Computed values

Crystal	Case	Functional	Remark	C_Q(⁷¹Ga) [MHz]	Electric-field-gradient (EFG) asymmetry η
amorphous InGaZnO4 (cooled at 3 K/ps)	Ga atom (bonded to 4 O; 3.87 Å from the defect) (the higher in coupling of 2 such) at interstitial H (charge -1; as H on metal; nearest metals Zn at 1.8 Å, In at 1.9 Å, Zn at 2.5 Å, In at 3.4 Å and Zn at 3.5 Å)	r2SCAN	such values missed their lab check; a learned potential made the glass; usually not the lowest form at this charge; includes a lasting rearrangement of the glass; the sign means little, as η is near 1	-16.6	0.91